InF3 (indium fluoride) (R-3c, rhombohedral), (0001) plane strained biaxially by -1%
functional: r2SCAN
remark: doubtful
directionally averaged hole effective mass (harmonic mean): 3.153 m0